DFT results

A-type lanthanum(III) oxide, nearest-neighbor Sr_La–Si_La pair, charge state 0, C1 symmetry, close to Cs by PBEsol at r2SCAN's lattice => mean distance from Si to 4 O neighbours (for the defect's Si) 1.667 Å
cubic Y2O3 [Ia-3], F on O's site next to Si on Y's site, charge +2, C1 symmetry by RPBE at r2SCAN's lattice => mean distance from Si to 4 O neighbours (for the defect's Si) 1.699 Å, mean distance from F to 3 Y neighbours (for the defect's F) 2.281 Å